With PET-OMAD-S+D3(BJ) (machine-learned potential), we obtain for gallium aluminum phosphide (GaAlP$_{2}$) in R3m a frequency of the lowest Γ-point optical mode (negative values denote imaginary frequencies) of 81.50 cm^-1. Calculations on Nb$_{3}$HfS$_{4}$O$_{4}$ in Cmmm with MACE-MPA-0 (machine-learned potential) yield a frequency of the lowest Γ-point optical mode (negative values denote imaginary frequencies) of -148.3 cm^-1.